Computed values

DFT-r2SCAN predicts that V5Mn2Zn3 (space group C2/m) (no spin) has a density of 7.34 g/cm^3, an E_coh per atom of 3.33 eV/atom and an electronic DOS g(EF) of 0.78 per eV per atom.